Al2Cu (I4/mcm), one S atom captured by the Cu monovacancy
functional: RPBE on rescaled r2SCAN geometries
remark: not checked against measurements
log₁₀(N_vac/N_host) for a trapped S fraction of 0.5 at T = 100 °C: -7.9
log₁₀(N_vac/N_host) for a trapped S fraction of 0.5 at T = 400 °C: -5.1
log₁₀(N_vac/N_host) for a trapped S fraction of 0.5 at T = 800 °C: -3.9